Calculated properties

| compound | method | result |
|---|---|---|
| SiGe:Ga (14% Ge, N_Ga = 10^19.4 cm⁻³, T_growth = 800 °C) | r2SCAN | log10 hole carrier concentration (cm-3) 19.40; acceptor depth 0.0354 eV; thermodynamic supersaturation -0.288 eV |
| L10 PdCd | DFT (r2SCAN) | magnetic moment per atom 0.00 Bohr magnetons per atom |